DFT results

## TaNb2W3 (space group No. 123), (110) facet, slab thickness = 9.1 Å
r2SCAN+SOC results
workfunction: 4.72 eV

## Fe2PdNi6 (space group No. 12), (001) facet, slab thickness = 7.1 Å
GGA-PBEsol results
theoretical band gap: 0.00 eV

## Cs4KCuO2Te (space group No. 123)
DSH results
theoretical band gap: 3.70 eV

## CaCuZnAl (space group No. 160)
HSE results
remark: doubtful: it includes the strain energy of another functional's geometry
ΔHf: -0.24 eV atom⁻¹